Calculated properties

* Li2CaSiO4 (space group I-42m), (100) surface, 12.6-Å-thick slab: PBEsol surface energy 1.1 J m-2
* Ta6Mo (space group C2/m), (001) surface, 7.2-Å-thick slab: RPBE (remark: doubtful: it includes the strain energy of another functional's geometry) surface energy 2.8 J m-2
* VBC (space group P-6m2), (11-20) surface, 6.9 Å film: PBE (remark: doubtful: it includes the strain energy of another functional's geometry) surface energy 1.5 J m-2
* YNbO4 (space group P2_1), (100) surface, 5.2-Å-thick slab: PBE surface energy 0.8 J m-2
* PtAu3 (space group C2/m), (010) surface, 5.7 Å film: RPBE (remark: doubtful: it includes the strain energy of another functional's geometry) surface energy 1.2 J m-2
* Hg3STe2 (space group P3m1), (11-20) surface, 6.7 Å film: PET-MAD-S 1.6 (machine-learned potential) surface energy 0.2 J m-2
* In3PAsSb (space group Imm2), (100) surface, 6.5-Å-thick slab: PBEsol surface energy 0.6 J m-2
* rutile-type IrO2, (100) surface, 11.2-Å-thick slab: PBE (remark: doubtful: it includes the strain energy of another functional's geometry) surface energy 2.0 J m-2
* ordered Ge0.5Si0.5O2 (space group P2_1/c), (010) surface, 10.9-Å-thick slab: r2SCAN+D3(BJ)-ATM surface energy 1.4 J m-2
* TaMoO4 (space group P2_1/c), (001) surface, 5.0-Å-thick slab: PBE surface energy 1.2 J m-2
* PtNi3 (space group C2/m), (100) surface, 12.7-Å-thick slab: PBEsol (remark: doubtful: it includes the strain energy of another functional's geometry) surface energy 2.4 J m-2
* FeCoMnNi (space group P4mm), (110) surface, 6.1-Å-thick slab: PBE surface energy 2.0 J m-2
* ScSn3 (space group P6_3/mmc), (0001) surface, 11.3-Å-thick slab: PET-OMAD-S (machine-learned potential) surface energy 0.4 J m-2
* LaIrSi3 (space group I4mm), (100) surface, 6.4-Å-thick slab: PBE surface energy 1.2 J m-2
* delta′-Ti2N (space group I4_1/amd), (001) surface, 6.6-Å-thick slab: PBE surface energy 1.9 J m-2
* Fe2Co5 (space group C2/m), (100) surface, 11.8-Å-thick slab: PBE surface energy 2.7 J m-2